hydroxylated m-HfO₂(-111) with terminal and bridging OH coverages of 2.3 and 2.3 nm⁻², Hf atom (in C9H16HfN2; bonded to 2 N and 6 C, and to 2 O of the surface) of the adsorbed product of the step O-Hf(C5H5)(NMe2)2* + O → O-Hf(C5H5)(NMe2)(NMeCH2)* + OH (earlier: HfCp(NMe2)3 binds at O-H and loses NMe2 as HNMe2), coverage 0.76 per nm² by HSE06 ΔSCF on r²SCAN+rVV10 geometries (remark: its lab check passed, but had no case like this; the product may have lower forms; less sure for a transition metal in a compound) => Hf 4f7/2 chemical shift referenced to the substrate's own Hf 4f7/2 line -0.44 eV